First-principles data

F15Ni2Pd3Rb5 (P4/mmm) | r2SCAN+U | net spin moment 0.00 μ_B/atom
CsBi2O3I (R3m) | r2SCAN+rVV10 | net spin moment 0.00 μ_B/atom
Na2SrCo(PO4)2 (P21/c) | r2SCAN+U (remark: the magnetic order is undecided) | net spin moment 0.00 μ_B/atom
GdO2SbTh (Cmce) | DFT (r2SCAN) | net spin moment 0.00 μ_B/atom
Na2Ac2V3O10 (I4/mmm) | r2SCAN+U | net spin moment 0.00 μ_B/atom
FeSc2O4 (I41/amd) | r2SCAN+U | net spin moment 0.00 μ_B/atom
Bi2HfO4F2 (I4/mmm) | hybrid DFT (HSE06) | net spin moment 0.00 μ_B/atom
La3BiO6 (Pm) | DFT (r2SCAN) | net spin moment 0.00 μ_B/atom